Computed values

Task: estimate the r²SCAN result for Ti2AuZn (space group P4/mmm).
Answer: per-atom electron population of the occupied Ti(3d) states 3.0, centre of gravity of the occupied Ti 3d states with respect to the Fermi energy -1.53 eV, per-atom electron population of the occupied Au(5d) states 9.5, centre of gravity of the occupied Au 5d states with respect to the Fermi energy -5.33 eV, per-atom electron population of the occupied Zn(3d) states 9.9 and centre of gravity of the occupied Zn 3d states with respect to the Fermi energy -7.29 eV

Q: What does r2SCAN+rVV10 give for C11H12N4O (space group C2/c)?
A: The per-atom electron population of the occupied N(2p) states is 3.9 and the occupied N 2p band centre relative to the VBM is -3.84 eV.

Task: estimate the r²SCAN result for Y4RhIr (space group C2/c).
Answer: per-atom electron population of the occupied Y(4d) states 2.0, centre of gravity of the occupied Y 4d states with respect to the Fermi energy -2.07 eV, per-atom electron population of the occupied Rh(4d) states 8.4, centre of gravity of the occupied Rh 4d states with respect to the Fermi energy -2.79 eV, per-atom electron population of the occupied Ir(5d) states 8.1 and centre of gravity of the occupied Ir 5d states with respect to the Fermi energy -2.79 eV

Task: estimate the r²SCAN result for CaScPd2 (space group P4/mmm).
Answer: per-atom electron population of the occupied Sc(3d) states 1.8, centre of gravity of the occupied Sc 3d states with respect to the Fermi energy -2.48 eV, per-atom electron population of the occupied Pd(4d) states 9.5 and centre of gravity of the occupied Pd 4d states with respect to the Fermi energy -3.31 eV

Task: estimate the r2SCAN+rVV10 result for AlGeBr5 (space group Cc).
Answer: per-atom electron population of the occupied Al(3p) states 1.5, per-atom electron population of the occupied Ge(4s) states 1.9, occupied Ge 4s band centre relative to the VBM -5.97 eV, per-atom electron population of the occupied Ge(4p) states 1.7, per-atom electron population of the occupied Br(4p) states 5.3 and occupied Br 4p band centre relative to the VBM -1.99 eV

Task: estimate the r²SCAN result for Yb2AlGe3 (space group Pnma).
Answer: per-atom electron population of the occupied Ge(4s) states 1.2, centre of gravity of the occupied Ge 4s states with respect to the Fermi energy -8.61 eV, per-atom electron population of the occupied Ge(4p) states 2.8 and centre of gravity of the occupied Ge 4p states with respect to the Fermi energy -2.80 eV

Q: What does r2SCAN+U give for LaNpCl6 (space group P-6)?
A: The per-atom electron population of the occupied Cl(3p) states is 5.4 and the occupied Cl 3p band centre relative to the VBM is -2.95 eV.

Q: What does r²SCAN give for Ca6Ga2N (space group Fm-3m)?
A: The per-atom electron population of the occupied Ga(4s) states is 1.7, the centre of gravity of the occupied Ga 4s states with respect to the Fermi energy is -5.50 eV, the per-atom electron population of the occupied Ga(4p) states is 3.4, the centre of gravity of the occupied Ga 4p states with respect to the Fermi energy is -0.84 eV, the per-atom electron population of the occupied N(2p) states is 4.9 and the centre of gravity of the occupied N 2p states with respect to the Fermi energy is -2.79 eV.

Q: What does r2SCAN+rVV10 give for CsVOCl4 (space group C2)?
A: The per-atom electron population of the occupied Cl(3p) states is 5.4 and the occupied Cl 3p band centre relative to the VBM is -1.69 eV.

Task: estimate the r²SCAN result for HfNbNi2Si4 (space group P4mm).
Answer: per-atom electron population of the occupied Si(3p) states 2.8 and centre of gravity of the occupied Si 3p states with respect to the Fermi energy -3.85 eV

Task: estimate the r²SCAN result for Mn2Co2GaGe (space group Pmc21).
Answer: per-atom electron population of the occupied Mn(3d) states 5.7, centre of gravity of the occupied Mn 3d states with respect to the Fermi energy -2.73 eV, per-atom electron population of the occupied Co(3d) states 8.0, centre of gravity of the occupied Co 3d states with respect to the Fermi energy -2.01 eV, per-atom electron population of the occupied Ga(4s) states 1.3 and centre of gravity of the occupied Ga 4s states with respect to the Fermi energy -7.52 eV

Task: estimate the r²SCAN result for BaNbF6 (space group P-1).
Answer: per-atom electron population of the occupied Ba(5p) states 6.0, occupied Ba 5p band centre relative to the VBM -13.31 eV, per-atom electron population of the occupied Nb(4d) states 2.5, occupied Nb 4d band centre relative to the VBM -5.59 eV, per-atom electron population of the occupied F(2p) states 5.6 and occupied F 2p band centre relative to the VBM -6.44 eV

Task: estimate the r2SCAN+rVV10 result for Zr3Sn2Se8 (space group C2/m).
Answer: per-atom electron population of the occupied Zr(4d) states 2.7, per-atom electron population of the occupied Sn(5s) states 1.9, occupied Sn 5s band centre relative to the VBM -5.77 eV, per-atom electron population of the occupied Sn(5p) states 1.6, per-atom electron population of the occupied Se(4p) states 4.6 and occupied Se 4p band centre relative to the VBM -2.74 eV

Q: What does r2SCAN+rVV10 give for Ca3BiAs (space group Pmmn)?
A: The per-atom electron population of the occupied Bi(6s) states is 1.8, the occupied Bi 6s band centre relative to the VBM is -9.89 eV, the per-atom electron population of the occupied Bi(6p) states is 4.9, the occupied Bi 6p band centre relative to the VBM is -1.27 eV, the per-atom electron population of the occupied As(4s) states is 1.8 and the occupied As 4s band centre relative to the VBM is -9.80 eV.

Task: estimate the r²SCAN result for Ba2Al2Sn5 (space group P4/mmm).
Answer: per-atom electron population of the occupied Sn(5p) states 2.7 and centre of gravity of the occupied Sn 5p states with respect to the Fermi energy -2.41 eV

Task: estimate the r²SCAN result for SrPtCu2 (space group Pmmn).
Answer: per-atom electron population of the occupied Pt(5d) states 9.4, centre of gravity of the occupied Pt 5d states with respect to the Fermi energy -3.11 eV, per-atom electron population of the occupied Cu(3d) states 9.8 and centre of gravity of the occupied Cu 3d states with respect to the Fermi energy -2.87 eV